First-principles data

With DFT-r2SCAN, we obtain for a Ga atom (with a share of the trapped electrons; neighbours O at 1.86 and 1.87 Å; nearest metal Ga at 2.56 Å; 3.53 Å from the defect) at an O vacancy holding one H (charge -1; as H on metal; the missing O was bonded to 1 Ga and 2 Zn; nearest metals Ga at 1.8 Å, Zn at 2.0 Å, Zn at 2.7 Å, Ga at 3.0 Å and Ga at 3.3 Å) in a-InGaZnO4 model prepared by cooling at 3 K/ps (remark: such values missed their lab check; a learned potential made the glass; metals trap two of the electrons, and in HSE06 such forms are almost never as stable as charge +1; includes a lasting rearrangement of the glass) a nuclear quadrupole coupling constant C_Q of ⁷¹Ga of 50.7 MHz and an electric field gradient asymmetry parameter of 0.43.